With HSE06 hybrid DFT, we obtain for Cr on Cd's site in zinc-blende CdTe in F-43m (remark: this method missed its lab check) a lowest stable charge state q of -1 e.

Calculations on Pt on In's site in In3AlAs4 in P-43m (an ordered alloy) with r2SCAN+rVV10 with HSE06 band edges yield a lowest stable charge state q of -1 e.

Calculations on a Ru interstitial (Ru_i) in cubic Al4 As1 Sb3 in P-43m (chemically ordered alloy) with r2SCAN+rVV10 with HSE06 band edges (remark: a lower state may be missing; a charge may not be stable) yield a lowest stable charge state q of -1 e.

Calculations on a substitutional Mo impurity at the C site (Mo_C) in orthorhombic silicon carbodiimide nitride in Aea2 with r2SCAN with HSE06 band edges (remark: a charge may not be stable; a further charge may be stable; the carriers may be the host's own) yield a lowest stable charge state q of -4 e.

With HSE06 hybrid DFT, we obtain for a Ru interstitial (Ru_i) in cubic Al3 Ga1 P4 in P-43m (chemically ordered alloy) (remark: a lower state may be missing; a charge may not be stable; a further charge may be stable; this method missed its lab check) a lowest stable charge state q of -2 e.

With r2SCAN+rVV10 with HSE06 band edges, we obtain for a substitutional Bi impurity at the Te site (Bi_Te) in cubic Cd1 Mg3 Te4 in P-43m (chemically ordered alloy) (remark: this method missed its lab check) a lowest stable charge state q of -1 e.

With r2SCAN+rVV10 with HSE06 band edges, we obtain for a substitutional Rh impurity at the Ga site (Rh_Ga) in tetragonal Al1 Ga1 Sb2 in P-4m2 (chemically ordered alloy) a lowest stable charge state q of -1 e.